DFT results

Calculations on TaNbSb2 (Imm2) with GGA-PBE (remark: doubtful: it includes the strain energy of another functional's geometry) yield a formation energy of -0.06 eV per atom.